Simulation summary

clean W(110), reaction [C5H14NSi]* + HfCp2Cl2 → Cl* + [C5H14NSi]Hf(C5H5)2Cl* (HfCp2Cl2 = dichlorobis(cyclopentadienyl)hafnium) at a full inhibitor layer of (dimethylamino)trimethylsilane (bound by SiMe3(NMe2) → SiC5H14N* + ½ H2; 2.0 per nm²), cell footprint 1.48 nm²; r2SCAN+rVV10; Bader net atomic charge of the reacting W at the saddle point 0.16 e; Bader net atomic charge of the reacting N at the saddle point -1.47 e; Bader net atomic charge of the reacting Hf at the saddle point 1.96 e; Bader net atomic charge of the reacting Cl at the saddle point -0.68 e